## TiAl (titanium monoaluminide) [P4/mmm], L1_0 structure, under hydrostatic tension
PBEsol results
hydrostatic tensile stress (at 12% mean linear strain): 20.6 GPa
hydrostatic tensile stress (at 14% mean linear strain): 21.3 GPa
hydrostatic tensile stress (at 16% mean linear strain): 21.5 GPa
hydrostatic tensile stress (at 18% mean linear strain): 21.4 GPa
hydrostatic tensile stress (at 20% mean linear strain): 21.0 GPa